An inhibitor layer of butylphosphonic acid (bound by BuPO3H2 → PC4H10O3* + ½ H2) on bare molybdenum(110) (simulation cell cross-section 1.54 nm²) was studied in RPBE//r²SCAN+rVV10 (remark: r2SCAN+rVV10 missed its lab check on layers' densities and losses), where its differential adsorption reaction energy per molecule, 3.9 → 4.6 molecules/nm² (negative = exothermic) equals -0.25 eV, its differential adsorption reaction energy per molecule, 4.6 → 5.2 molecules/nm² (negative = exothermic) equals 1.25 eV and its differential adsorption reaction energy per molecule, 5.2 → 5.9 molecules/nm² (negative = exothermic) equals 3.20 eV.

the I⁻ + SiHFCl⁺ ion-pair channel of gas-phase SiHFClI under electron impact was studied in ωB97M-V//ωB97X-D3(BJ) (remark: not checked against measurements), where its thermochemical threshold at 0 K equals 8.23 eV.

Within RPBE, an Ru self-adatom on Ru(10-10) (remark: the same calculation in r2SCAN+rVV10 missed its lab check on metal adatoms; the program warned about an electronic state; functionals disagree on its spin; the slab's magnetism may be an artefact) is found to have an adsorption energy relative to the free atom (negative = bound) of -5.263 eV.

A vacancy of S next to interstitial H in 2H-WS2 (P63/mmc) (2H polytype, at the measured lattice, charge +1) was studied in r²SCAN, where its q_Bader(W) averaged over 3 atoms 2.2 Å from the defect center equals 1.30 e, its Q_S (Bader, single atom at r = 2.9 Å from the defect centre) equals -0.64 e, its q_Bader(S) averaged over 6 atoms 3.1 Å from the defect center equals -0.67 e, its q_Bader(S) averaged over 3 atoms 3.8 Å from the defect center equals -0.68 e, its q_Bader(W) averaged over 2 atoms 3.8 Å from the defect center equals 1.36 e and its q_Bader(S) averaged over 5 atoms 4.2 Å from the defect center equals -0.64 e.

Within DD-RSH-CAM, Cl substituting for N (Cl_N) in Al7BN8 (Cm, monoclinic) (ordered alloy, substitution at a 2a site surrounded by 1 boron and 3 aluminum atoms, on average 1.83 Å away) (remark: this charge state isn't settled) is found to have a shortest Cl–Al bond length, q = +2 of 2.23 Å, a Cl dopant offset from the lattice site at q = +2 of 0.19 Å, a shortest Cl–Al bond length, q = 0 of 2.22 Å, a Cl dopant offset from the lattice site at q = 0 of 0.06 Å, a shortest Cl–B bond length, q = -2 of 1.78 Å and a Cl dopant offset from the lattice site at q = -2 of 1.66 Å.

Within ωB97M-V/SMD//B3LYP-D4 with no outer waters and a literature proton hydration energy, the deprotonation of [Ti(C6H5O7)(OH)(H2O)2] to [Ti(C6H5O7)(OH)2(H2O)]⁻ and H⁺ in aqueous solution (ligand, in any protonation state: citrate) (remark: this method missed its lab check; the method's mean absolute error on like measurements is 4.1 log units) is found to have a −log₁₀ Ka (T = 25 °C) of -0.3 and a standard reaction Gibbs energy at 25 °C of -1.8 kJ/mol.

AlMe2Cl adsorbed on bare diamond(100), with symmetric dimers (2×1) (coverage 0.99 per nm², reacted: split into AlCH2Cl (on C), CH3 (on C) and H (on C), 1 Al-C and 1 C-H bonds opened) was studied in HSE06-D3//r²SCAN+rVV10 (remark: the same calculation in r2SCAN+rVV10 missed its lab check; counts from the monomer, though the vapour can be largely dimers; other products may be lower), where its energy of reactive adsorption from the gas phase, negative for exothermic adsorption equals -7.09 eV.

Within r²SCAN+rVV10, the reaction C8H11O2Si* + H* → C6H6 + C2H6O2Si* at a full inhibitor layer of trimethoxy(phenyl)silane (bound by SiPh(OMe)3 + H* → SiC8H11O2* + CH4O; 2.1 per nm²) on amorphous SiO2 film surface with an areal OH density of 4.1/nm² (simulation cell cross-section 1.45 nm²) (remark: one patch of a glass that a learned potential made; the slab has a lower form) is found to have a H–C separation at the saddle point for the bond that forms of 1.09 Å, a dTS(Si–C) of the bond cleaved in the reaction of 2.11 Å, a dTS(O–H) of the bond cleaved in the reaction of 1.92 Å, a lower bound on ν_imag of the transition state of 116 cm⁻¹ and a ΔZPE‡ of -0.02 eV.

Within ωB97M-V//ωB97X-D3(BJ), the gas-phase DEA reaction SnH2I2 + e⁻ → SnHI2⁻ + H (remark: not checked against measurements) is found to have a thermochemical threshold at 0 K of -0.44 eV.

the gas-phase dissociative ionization e⁻ + CoCl2 → CoCl + Cl⁺ + 2 e⁻ was studied in r²SCAN-D4//ωB97X-D3(BJ) (remark: not checked against measurements), where its thermochemical threshold at 0 K equals 17.37 eV.

The etch step CH3Cl(g) → CH3 (on 1 O) + Cl (on 2 In) (CH3Cl breaking its C-Cl bond) on bare bixbyite In2O3(111) (1.78 nm² cell) was studied in r²SCAN+rVV10 (remark: charges from the smooth valence density), where its q_Bader(TS) summed over the atoms from the gas equals -0.09 e and its net Bader charge on the atoms originating from the gas, with the products adsorbed equals -0.13 e.

Within r²SCAN, a Zn atom (neighbours O at 1.94, 2.00 and 2.00 Å; H at 1.61 Å; nearest metal Ga at 2.81 Å; 1.61 Å from the defect) at an O vacancy holding one H (charge -1; as H on metal; the missing O was bonded to 1 In, 1 Ga and 1 Zn; nearest metals In at 1.6 Å, Ga at 1.7 Å, Zn at 2.5 Å, Zn at 2.7 Å and Ga at 3.7 Å) in InGaZnO4 in the amorphous state (remark: not checked against measurements; a learned potential made the glass; metals trap two of the electrons, and in HSE06 such forms are almost never as stable as charge +1; without the cell's charged background, about 0.2 eV higher per unit of positive charge; with the core hole its sign may differ) is found to have a Zn 1s XPS binding energy shift (initial-state approximation) referenced to the mean of all Zn sites in the defect-free film of 0.67 eV and a Zn 1s binding energy shift in the initial-state approximation, relative to the same atom without the defect of 0.23 eV.

Ru migration by the vacancy mechanism in TaN (P-6m2) (on N's site, paired with a vacancy of N) was studied in PBEsol on r²SCAN geometries (remark: the same calculation in r2SCAN missed its lab check; may not be converged with the cell's size), where its diffusion activation energy at constant vacancy concentration equals 1.48 eV.

Within LAK on r²SCAN geometries, an O atom (neighbours Zn at 1.92 Å (which has 4 O), In at 2.05 Å (6 O), Zn at 2.11 Å (4 O), In at 2.22 Å (6 O); 2.54 Å from the defect) at interstitial H (charge 0; as H on metal; nearest metals Zn at 1.7 Å, In at 2.3 Å, In at 2.5 Å, In at 3.1 Å and Zn at 3.2 Å) in a-InGaZnO (In:Ga:Zn = 5:1:6) (remark: a learned potential made the glass; the structure isn't a minimum in HSE06; this form is never the stable one in HSE06) is found to have an A_iso(¹⁷O) of -24.0 MHz, a smallest-magnitude principal component of the oxygen-17 hyperfine interaction of -7.5 MHz, an intermediate-magnitude principal value of the ¹⁷O hyperfine tensor of -7.8 MHz and a largest-magnitude principal component of the oxygen-17 hyperfine interaction of -56.7 MHz.

the reaction CH4* → CH3* + H* on Hf/N-terminated HfN(100) was studied in r²SCAN+rVV10//rev-vdW-DF2 (remark: the same calculation in rev-vdW-DF2 missed its lab check; the program warned about an electronic state), where its transition-state energy relative to the adsorbed reactant equals 1.28 eV.

the first intermediate in the aqueous cleavage of the Si-N bond of Si(OPO(OH)2)(OH)2-NHSiH3 (a cluster model of nitride in phosphoric acid) by water (helped by H3PO4) (3 further explicit waters, etchant at 1 mol/L, associative path; at this point: adduct) was studied in B3LYP-D4/C-PCM, where its Si–N distance to the leaving group equals 1.972 Å.

Within rev-vdW-DF2, F/NiAl(110) adlayer system with atomic F on the mixed Al/Ni termination (cell cross-section 0.94 nm^2) (remark: the surface itself rearranges; at best metastable in rev-vdW-DF2) is found to have a work function at a coverage of 12.8 per nm² of 5.19 eV and a Bader net charge per adsorbed species (mean) at 12.8/nm² of -0.90 e.

Within r²SCAN+rVV10, wurtzite ZnO doped with 50% Mg on the cation sites ((0001) film, -1% biaxial strain, one Zn24Mg24O48 SQS) is found to have an effective coordination number of zinc of 4.0, a mean bond length at Zn sites of 1.967 Å, an effective coordination number of magnesium of 4.0, a mean bond length at Mg sites of 1.956 Å, an effective coordination number of oxygen of 4.0 and a mean bond length at O sites of 1.961 Å.

The reaction [C2H3O2]* + MoCp2H2 → H* + [C2H3O2]MoH(C5H5)2* (MoCp2H2 = bis(cyclopentadienyl)dihydridomolybdenum) at a full inhibitor layer of acetic acid (bound by AcOH → C2H3O2* + ½ H2; 7.4 per nm²) on bare tungsten(110) (1.48 nm² slab cell, gas phase at 10 Pa) was studied in transition-state theory on rev-vdW-DF2//r²SCAN+rVV10 (remark: not checked against measurements; from a constrained structure, not a true saddle; the final products' energy is unknown; with estimated vibrations), where its log₁₀ of the net reaction rate per surface site (s⁻¹) at 150 °C, side reactions ignored equals -105.1, its log₁₀ of the net reaction rate per surface site (s⁻¹) at 250 °C, side reactions ignored equals -85.2 and its log₁₀ of the net reaction rate per surface site (s⁻¹) at 350 °C, side reactions ignored equals -71.6.

Within r²SCAN+rVV10, HfO2:(Gd,Ta) in the polar Pca2₁ phase, on 3.12% and 3.12% of cation sites respectively (relaxed lattice parameters and positions (zero stress), one Hf30GdTaO64 SQS, no configurational averaging) is found to have a density ρ of 10.479 g/cm^3 and an effective polar-mode frequency of 308 cm⁻¹.

the aqueous cleavage of the Si-O bond of Si(CH=CH2)(OH)2-OSiH3 (a cluster model of a low-k film or a silane's monolayer) by H3PO4 (3 extra explicit H2O, [etchant] = 1 M, second alternative to the lowest path found, associative) was studied in ωB97M-V/SMD//B3LYP-D4 (remark: this method missed its lab check), where its activation free energy at 25 °C (largest rise from the reactants or any earlier minimum) equals 93.7 kJ/mol.

Within rev-vdW-DF2, solid Rh(C7H9O2)3 (C7H9O2 has SMILES CC(=O)C1=C([O-])CCC1) (molecular crystal, P21/c symmetry, primitive-cell Z = 4, hypothetical structure with the Al analogue as template) (remark: this method missed its lab check on differences between like compounds; this functional's sublimation energies depend on the pseudopotentials) is found to have a sublimation energy at 0 K without ZPE of 187.8 kJ/mol, a Δ_subH at 298 K (approximated by static Δ_subE − 2RT) of 182.9 kJ/mol, a ΔE (crystal → unrelaxed gas-phase molecules) of 194.7 kJ/mol and an intramolecular energy change on going from the crystal conformation to the relaxed gas-phase conformation of -6.8 kJ/mol.

A N interstitial complexed with Al substituting for Ga (N_i–Al_Ga) in GaN (charge 0, spin 1/2, about C1 symmetry, nucleus: Ga with 4 N at 1.91 to 1.95 Å, 5.38 Å from the atom with the most spin) was studied in HSE (remark: the isotropic part lacks core polarization), where its gallium-69 contact hyperfine constant equals 7.96 MHz and its ⁶⁹Ga anisotropic hyperfine parameter b (A∥ = a + 2b) equals 0.98 MHz.

Within transition-state theory on ωB97M-V//r²SCAN+rVV10, the reaction GeH4(g) + Cl* → H* + GeH3Cl(g) (exchange with a surface group; the two bonds swap partners) at a surface Si atom on Cl-terminated Si0.75Ge0.25(001)-(2×1), pseudomorphically strained to Si (−1.0%) (periodic surface cell, 2.36 nm²) (remark: not checked against measurements; one random arrangement of the alloy) is found to have a log10 of the gas-surface reaction rate in s⁻¹ per free site at a reactant gas pressure of 1 Torr and 400 °C of -8.7, a log10 of the gas-surface reaction rate in s⁻¹ per free site at a reactant gas pressure of 1 Torr and 600 °C of -5.9, a log10 of the gas-surface reaction rate in s⁻¹ per free site at a reactant gas pressure of 1 Torr and 800 °C of -4.2 and a log10 of the gas-surface reaction rate in s⁻¹ per free site at a reactant gas pressure of 1 Torr and 1000 °C of -2.9.